Computed values

Within LAK with a full core hole on r²SCAN geometries, an O atom (neighbours Zn at 1.95 Å (which has 4 O), Ga at 1.99 Å (5 O), In at 2.10 Å (5 O)) in amorphous multicomponent oxide with In, Ga and Zn cations in a mole ratio of 4:2:3 (non-defective cell, melt-quench realization 2, spectrum broadened by 1 eV, photon energies calibrated using the experimental ZnO peak) (remark: not checked against measurements; a learned potential made the glass) is found to have a peak cross-section of the O K-edge absorption (1st of 4 peaks) of 0.97 Mb, a peak cross-section of the O K-edge absorption (2nd of 4 peaks) of 0.60 Mb, a peak cross-section of the O K-edge absorption (3rd of 4 peaks) of 0.39 Mb and a peak cross-section of the O K-edge absorption (4th of 4 peaks) of 0.37 Mb. SiH3Br adsorbed on Si-terminated TaSi2(10-12) was studied in optB88-vdW//rev-vdW-DF2 (remark: the same calculation in rev-vdW-DF2 missed its lab check), where its adsorption energy (negative if bound) equals -0.42 eV and its formation energy (against SiH4(g), HBr(g) and H2(g)) equals -1.18 eV. Within HSE06-D3(BJ)//r²SCAN+rVV10, the etch step H(g) → H (on the site's own Si), with the surface's Ge-Si parted (the first reaction of H• near the Si-Ge dimer bond of (*Ge)2(*GeF)SiF) on Si0.5Ge0.5(100)-(2×1), with one F on each dimer atom (at a site where one Si atom starts bonded to F at 1.59, Ge at 2.38, Ge at 2.39, Ge at 2.46 Å, 1.22 nm² cell) (remark: not checked against measurements; its electronic state is in doubt; one random arrangement of the alloy) is found to have a reaction energy (from the separated reactants to the product) of -1.20 eV. Within DLPNO-CCSD(T)/CBS//B3LYP-D4 plus ωB97M-V/SMD solvation, Si-Si bond cleavage in Si(SiH<sub>3</sub>)(OH)<sub>2</sub>-SiH<sub>3</sub> (a cluster model of silicon) by HCl in aqueous solution (3 extra explicit H2O, [preassociated etchant] = 1 M, direct route, no adduct) (remark: this method missed its lab check) is found to have a Gibbs energy barrier at 25 °C (largest rise from the reactants or any minimum reached first) of 115.4 kJ/mol and a log10 of the Eyring rate per bond in s⁻¹ (25 °C, 1 mol/L of preassociated etchant) of -7.4.